{"formula": "gaseous BeBr", "case": "name: beryllium monobromide", "xc": "ωB97M-V//ωB97X-D3(BJ)", "beryllium 2s content of the orbital vacated by vertical electron removal [%]": 72, "bromine 4p content of the orbital vacated by vertical electron removal [%]": 11, "vacated-MO fraction outside the free atoms' occupied AO shells (vertical ionization) [%]": 14, "root-mean-square orbital radius r_rms of the electron removed by vertical ionization [Å]": 1.6}